With ωB97X-D3(BJ), we obtain for the homogeneous gas reaction NbF₅ + SiCl₃ → NbF₄ + SiCl₃F (abstraction route) a Hirshfeld charge of Nb in the first product of 1.03 e, a d(Si–F) of the new bond in the second product of 1.58 Å, a Si–F Mayer bond order in the second product (new bond) of 1.18 and a q(Si) (Hirshfeld, second product) of 0.42 e.